When Al2SeS [Pmn21] (-1.6% uniaxial strain along [100]) is calculated with DFT-PBE, the distance from selenium to the furthest atom in its first coordination sphere is 2.466 angstrom and the mean lateral strain ε<sub>lat</sub> is 0.335 %. When ordered Y<sub>3</sub>Sc<sub>0.5</sub>Al<sub>0.5</sub>N<sub>4</sub> [C2/m] is calculated with DFT-PBEsol, the lowest zone-centre optic mode frequency (negative when imaginary) is -38.17 1/cm. We ran DFT-PBEsol on Ta<sub>2</sub>Nb<sub>4</sub>AsP<sub>5</sub> [Imm2] and found that its enthalpy of formation is -1.01 eV/atom. We ran DFT-PBEsol on Li<sub>3</sub>VTe<sub>3</sub>S [R3m] and found that its enthalpy of formation is -0.69 eV/atom. We ran DFT-PBE on Mo<sub>4</sub>O<sub>5</sub> [I4/m] (remark: doubtful: the cell's symmetry or starting geometry may have kept it from a lower structure) and found that its enthalpy of formation is -0.98 eV/atom. When BiScAlN<sub>3</sub> [P3m1] is calculated with PET-MAD-S 1.6 (machine-learned potential), the enthalpy of formation is -0.75 eV/atom. We ran DFT-PBEsol on Li2CuNbO4 [P-6m2] and found that its volume per atom is 11.3 Å³/atom. When ordered PdSi<sub>0.5</sub>Ge<sub>0.5</sub> [P2<sub>1</sub>] is calculated with DFT-PBE, the volume per atom is 15.8 Å³/atom. We ran GW (G0W0 from PBE) on ordered In<sub>0.5</sub>Al<sub>0.5</sub>N [P3m1] (ε<sub>biax</sub> = +1.5% in the (0001) plane) and found that its calculated direct band gap is 1.537 eV. In experiments on In0.5Al0.5N (alloy, wurtzite, P63mc), the optical gap is 2.56 eV (film, sputtered on sapphire, degenerate n-type 10^20-10^21 cm-3, Burstein-Moss shifted). We ran PET-OMat-S (machine-learned potential) on CsCu<sub>4</sub>As<sub>3</sub> [P4/mmm] and found that its elastic stiffness constant C<sub>44</sub> is 19.89 GPa, its Poisson's ratio (Voigt–Reuss–Hill average) is 0.297, its longitudinal wave velocity of the polycrystalline aggregate is 3.166 km s⁻¹, its transverse elastic wave velocity in the polycrystal is 1.700 km s⁻¹ and its elastic Debye temperature θ<sub>D</sub> is 204.7 K. We ran DFT (LDA) on Nb<sub>3</sub>As [Pm-3n] (applied [001]–[110] shear of +3.38%) and found that its calculated E<sub>g</sub> is 0.00 eV. In experiments on unstrained Nb3As (Ti3P type, P42/n), the band gap is 0 eV (a metal, no gap). We ran MACE-MPA-0 (machine-learned potential) on ordered Ge<sub>0.25</sub>Si<sub>0.75</sub> [C2] (ε<sub>biax</sub> = -4.5% in the (001) plane) and found that its volume per atom is 21.1 Å³/atom.